DFT results

| Crystal | Symmetry | System | Method | Remark | Result |
|---|---|---|---|---|---|
| Ir3Cu | R-3m | 193Ir Mössbauer spectrum | DFT (r2SCAN) | - | mean isomer shift against Ir metal 0.14 mm/s |
| Br6 K1 Tl2 Y1 | R3, No. 146 | - | hybrid DFT (HSE06) | - | calculated least direct gap 4.92 eV; calculated band gap with spin-orbit coupling 4.48 eV; calculated least direct gap with spin-orbit coupling 4.56 eV |
| C9H14EuN3O10S3 | P-1, No. 2 | - | r2SCAN+rVV10 | - | electrons per atom (filled shells, S 3p) 3.8; band centre from the valence band top (filled shells, S 3p) -2.40 eV |
| Ba1 Ga6 Pt4 | P-6m2, No. 187 | - | DFT (r2SCAN) | - | width of hyperbolic range 0.00 eV; mean interband ε2 from 800 to 2500 nm 54 |
| C6H12CaN4O9S2 | P-1, No. 2 | - | r2SCAN+rVV10 | - | mean Bader charge (Ca) 1.69 e; mean Bader charge (C) 0.27 e; mean Bader charge (O) -1.37 e; mean Bader charge (N) -0.82 e; mean Bader charge (H) 0.45 e; mean Bader charge (S) 3.44 e |
| Ti2AuC MAX phase | - | - | DFT (r2SCAN) | - | bulk modulus 172 GPa |
| C17H16Cl2FePdS2 | P-1, No. 2 | - | r2SCAN+rVV10 | - | band centre from the valence band top (filled shells, H 1s) -6.47 eV; electrons per atom (filled shells, S 3p) 3.9; electrons per atom (filled shells, Cl 3p) 5.5; band centre from the valence band top (filled shells, Cl 3p) -2.17 eV |
| Ac2NiO4 | I4/mmm | - | r2SCAN+U shifted to the HSE06 gap | - | refractive index at long wavelengths 2.10; electronic permittivity 4.42; refractive index at 589 nm 2.15; birefringence at long wavelengths 0.034; birefringence at 589 nm 0.036; Abbe number 34 |
| C1 Ga1 Ru1 Sc2 | P4/mmm, No. 123 | - | DFT (r2SCAN) | - | width of hyperbolic range 0.00 eV; mean interband ε2 from 800 to 2500 nm 16 |
| Co1 Pt1 Ru1 Ta1 | Pmmm, No. 47 | - | DFT (r2SCAN) | - | electrons per atom (filled shells, Ta 5d) 3.9; band centre from the Fermi level (filled shells, Ta 5d) -3.46 eV; electrons per atom (filled shells, Co 3d) 7.7; band centre from the Fermi level (filled shells, Co 3d) -2.29 eV; electrons per atom (filled shells, Ru 4d) 7.4; band centre from the Fermi level (filled shells, Ru 4d) -2.73 eV |
| Ag1 Ga12 Sc3 | P4/mmm, No. 123 | - | DFT (r2SCAN) | elastically unstable | density 6.56 g/cm³ |
| Cu3 Ho1 O8 Pb2 Sr2 | P21/c, No. 14 | - | DFT (r2SCAN) | - | elastic constant (C11) 177 GPa; elastic constant (C12) 52.9 GPa; elastic constant (C13) 51.7 GPa; elastic constant (C22) 214 GPa; elastic constant (C23) 76.9 GPa; elastic constant (C33) 209 GPa |